Computed values

With optB88-vdW//rev-vdW-DF2, we obtain for NH<sub>3</sub>(ad) + Br(ad) → NH<sub>2</sub>(ad) + HBr(ad) on TiSi<sub>2</sub>(021) (C49 phase, Si termination, a < c < b) (remark: not checked against measurements) a reaction energy with each species adsorbed separately of 0.68 eV. Calculations on YNi<sub>12</sub>B<sub>6</sub> (R-3m) (r2SCAN structure) with r2SCAN + spin-orbit coupling + Boltzmann transport with a constant mean free path (remark: the same calculation in r2SCAN missed its lab check) yield an ordinary Hall coefficient R<sub>0</sub> at 295 K in a weak field parallel to a (negative for electron-like carriers) of -0.977 ×10⁻¹⁰ m³/C, a low-field ordinary R<sub>H</sub> (295 K, H ∥ c) of 1.02 ×10⁻¹⁰ m³/C and an orientation-averaged normal Hall coefficient at 295 K (low field, negative for n-type conduction) of -0.311 ×10⁻¹⁰ m³/C.